Simulation summary

When tetragonal FeMoO₄F (No. 129) is calculated with r²SCAN+U, the electron density of states mass is 11 m_e, the effective density of conduction states at 300 K is 8.9e+20 per cm³, the distance to the next conduction band of its spin is 0.13 eV, the hole mass is 2.0 m_e, the hole density of states mass is 2.0 m_e and the effective density of valence states at 300 K is 7.2e+19 per cm³.
We ran r²SCAN+rVV10 on monoclinic Cs₂SiSe₃ (No. 12) and found that its bulk over shear modulus is 2.29, its longitudinal sound speed is 2.53 km/s, its transverse sound speed is 1.33 km/s, its mean sound speed is 1.48 km/s, its Debye temperature is 133 K and its minimum lattice thermal conductivity is 0.26 W/(m K).
We ran r2SCAN on CrNb4S8 (P63/mmc) and found that its mean Bader charge (Cr) is 1.35 e, its mean Bader charge (Nb) is 1.57 e and its mean Bader charge (S) is -0.95 e.
When orthorhombic K₂PdTeSe (No. 44) is calculated with r²SCAN+rVV10 shifted to the HSE06 gap, the calculated onset above band gap is 0.99 eV, the onset of direct absorption at 10 per μm is 2.42 eV, the direct absorption at 589 nm is 0.00 per μm and the efficiency of an ideal solar cell 0.5 μm thick by direct absorption is 8.4 %.
We ran r²SCAN shifted to the HSE06 gap on RbCoH4 (C2/m) and found that its calculated onset above band gap is 0.28 eV, its onset of direct absorption at 10 per μm is 2.50 eV, its direct absorption at 589 nm is 0.00 per μm and its efficiency of an ideal solar cell 0.5 μm thick by direct absorption is 14.0 %.
We ran r2SCAN on orthorhombic Rh₂Pd₂Pt (No. 63) and found that its absorption of a small sphere in water (400 to 700 nm) is 8.5 μm²/μm³ and its absorption of a small sphere in water (700 to 1350 nm) is 1.6 μm²/μm³.
We ran r²SCAN shifted to the HSE06 gap + SOC on matlockite-type CaIF and found that its onset of direct absorption at 1 per μm is 5.18 eV, its calculated onset above band gap is 0.16 eV, its onset of direct absorption at 10 per μm is 5.60 eV, its direct absorption at 589 nm is 0.00 per μm and its efficiency of an ideal solar cell 0.5 μm thick by direct absorption is 0.0 %.
We ran r²SCAN+U on NiHfTeO6 (P-31c) and found that its sizes of spin moments (with spin-orbit coupling, Ni) is 1.76 μB.
We ran r²SCAN+rVV10 on cubic Ca₃PBr₃ (No. 214) and found that its energy above hull is 0.0 meV/atom, its cohesive energy is 4.14 eV/atom and its density is 3.24 g/cm³.
When orthorhombic SnSbO₄ (No. 65) is calculated with r2SCAN, the nearest neighbours (Sb–O) is 1.98 Å and the nearest neighbours (Sn–O) is 2.07 Å.
When Sc2MgIn2 (P4/mbm) is calculated with r2SCAN, the field gradient Vzz (Sc) is 2.31 ×10²¹ V/m², the field gradient's asymmetry (Sc) is 0.83, the quadrupole coupling size (Sc) is 12.3 MHz, the highest NQR line (Sc) is 2.44 MHz, the field gradient Vzz (Mg) is 0.80 ×10²¹ V/m² and the field gradient's asymmetry (Mg) is 0.00.
We ran r²SCAN+U on monoclinic Zn₃MnF₈ (No. 8) and found that its bulk over shear modulus is 4.48, its longitudinal sound speed is 4.75 km/s, its transverse sound speed is 1.97 km/s, its mean sound speed is 2.23 km/s, its Debye temperature is 277 K and its minimum lattice thermal conductivity is 0.84 W/(m K).
When orthorhombic Sr₆PdAu₅ (No. 65) is calculated with r2SCAN (remark: metallic, and in good metals electrons carry most of the heat), the bulk over shear modulus is 2.27, the longitudinal sound speed is 2.92 km/s, the transverse sound speed is 1.54 km/s, the mean sound speed is 1.72 km/s, the Debye temperature is 170 K and the minimum lattice thermal conductivity is 0.37 W/(m K).
We ran r²SCAN+U on sarcopside Fe3(PO4)2 (P21/c) and found that its magnetisation is 0.31 T.
When Rb2Ni2PdS4 (Fmmm) is calculated with r²SCAN shifted to the HSE06 gap, the refractive index at long wavelengths is 2.43, the electronic permittivity is 5.90, the refractive index at 589 nm is 2.71, the birefringence at long wavelengths is 0.183, the birefringence at 589 nm is 0.177 and the onset of direct absorption at 1 per μm is 2.45 eV.
We ran r²SCAN + SOC on Ba5(BO3)3(CN) (C2221) and found that its r2SCAN gap with the coupling is 3.84 eV.
When C24H42As2Cl2Pd (P-1) is calculated with r²SCAN+rVV10, the electrons per atom (filled shells, H 1s) is 0.6, the band centre from the valence band top (filled shells, H 1s) is -4.96 eV, the electrons per atom (filled shells, Cl 3p) is 5.5 and the band centre from the valence band top (filled shells, Cl 3p) is -1.86 eV.
When rhombohedral MgRh₂Sn₄ (No. 166) is calculated with r2SCAN, the formation energy is -0.38 eV/atom.
We ran r2SCAN on orthorhombic Sr₂Zn₂Al (No. 71) and found that its permittivity at 633 nm (ε1) is -9.4 and its permittivity at 633 nm (ε2) is 16.
We ran r²SCAN+rVV10 on monoclinic SbNS₂Cl₈ (No. 14) and found that its nearest neighbours (N–S) is 1.54 Å, its nearest neighbours (S–Cl) is 2.00 Å and its nearest neighbours (Sb–Cl) is 2.38 Å.
When KTlSnF6 (P-31c) is calculated with r²SCAN shifted to the HSE06 gap, the onset of direct absorption at 1 per μm is 5.75 eV, the calculated onset above band gap is 0.15 eV, the onset of direct absorption at 10 per μm is 6.05 eV, the direct absorption at 589 nm is 0.00 per μm and the efficiency of an ideal solar cell 0.5 μm thick by direct absorption is 0.0 %.
When tetragonal FeAgZn₄ (No. 123) is calculated with r2SCAN, the site moments (Fe) is 2.90 μB.
We ran r²SCAN+rVV10 on monoclinic C₁₆H₁₉BrN₂O₂ (No. 4) and found that its distance to the next valence band is 0.00 eV.
We ran r2SCAN on orthorhombic CaBi₂IrO₈ (No. 65) and found that its nearest neighbours (Ir–O) is 1.94 Å, its nearest neighbours (Bi–O) is 2.14 Å and its nearest neighbours (Ca–O) is 2.23 Å.